Computed values

orthorhombic MnFeB(131) surface [Fmmm]
functional: r²SCAN
surface energy: 2.5 J/m²

ScNi4Sn [F-43m], (111) surface, no spin
functional: r²SCAN
surface energy: 1.6 J/m²

Zr5AgGa3 [P63/mcm], (10-10) surface
functional: r²SCAN
surface energy: 1.6 J/m²

orthorhombic SrGa$_{2}$SeS$_{3}$(110) surface [Fddd], differently terminated
functional: r²SCAN
surface energy: 0.6 J/m²

tetragonal YPt$_{5}$Si(111) surface [P4/mmm]
functional: r²SCAN
surface energy: 1.9 J/m²

tetragonal Mn$_{3}$Co$_{4}$Al(104) surface [I4/mmm]
functional: r²SCAN
surface energy: 2.6 J/m²

orthorhombic CaY$_{3}$MgInSe$_{8}$(011) surface [Pmc2$_{1}$]
functional: r²SCAN+rVV10
surface energy: 0.7 J/m²

monoclinic Ta$_{2}$FeOsAl$_{2}$(11$\bar{1}$) surface [C2/m]
functional: r²SCAN
surface energy: 2.6 J/m²

rhombohedral BiIn(BO$_{3}$)$_{2}$(10$\bar{1}$4) surface [R$\bar{3}$]
functional: r²SCAN
surface energy: 0.6 J/m²

tetragonal KMo$_{4}$O$_{6}$(110) surface [P4/mbm]
functional: PBEsol
surface energy: 0.7 J/m²

orthorhombic ferric oxide(101) surface [Cmc2$_{1}$]
functional: r²SCAN
remark: may be polar
surface energy: 1.0 J/m²
observed: Fe2O3 (haematite, R-3c): mean surface energy 1.357 J/m² (surface free energy in vacuo)

trigonal Nd$_{14}$O$_{20}$Se(11$\bar{2}$1) surface [P$\bar{3}$]
functional: r²SCAN+U
surface energy: 0.9 J/m²